Calculated properties

Q: What does MACE-MPA-0 (machine-learned potential) give for Ni2V2O7 (C2/c, monoclinic) (remark: not the ground state)?
A: The Hill shear modulus is 25.50 GPa, the E_Hill is 64.40 GPa, the highest zone-center phonon frequency of the computed cell is 942.7 cm⁻¹, the Poisson's ratio (Voigt–Reuss–Hill average) is 0.263, the vL (polycrystal) is 4.645 km s⁻¹ and the isotropic aggregate VS is 2.635 km s⁻¹.

Q: What does PET-MAD-S 1.6 (machine-learned potential) give for Ag8Sn3 (C2/m, monoclinic)?
A: The Hill shear modulus is 14.87 GPa, the E_Hill is 41.79 GPa, the Poisson's ratio (Voigt–Reuss–Hill average) is 0.405, the vL (polycrystal) is 3.115 km s⁻¹, the isotropic aggregate VS is 1.245 km s⁻¹ and the θD^el is 156.9 K.